Calculations on the (101̄1) hexagonal Mn₂Te₃ surface (P6₃/mcm, #193) (thickness t = 8.1 Å) with PBEsol yield a mean distance to the nearest neighbour of 2.617 Å, a distance between the film's outermost nuclei of 7.459 Å and a shortest distance between two atoms of 2.577 Å.